DFT results

Calculations on TiAl2 (Cmmm) (-3.6% biaxial strain in the (001) plane) with GGA-PBE yield a lowest optical phonon at the zone centre (negative if imaginary) of 227.3 cm⁻¹.
With r²SCAN, we obtain for cubic Ag3 Nb1 S4 (P$\bar{4}$3m) a lowest optical phonon at the zone centre (negative if imaginary) of 42.54 cm⁻¹.
With Stillinger-Weber (force field), we obtain for monoclinic Cd4 S1 Se1 Te2 (Pm) ((001)-plane biaxial strain: +3%, cell clamped out of plane) a lowest optical phonon at the zone centre (negative if imaginary) of 58.56 cm⁻¹.
Calculations on tetragonal Cu1 In1 Se2 (P$\bar{4}$m2) with PBE+D3(BJ) yield a lowest optical phonon at the zone centre (negative if imaginary) of 46.63 cm⁻¹.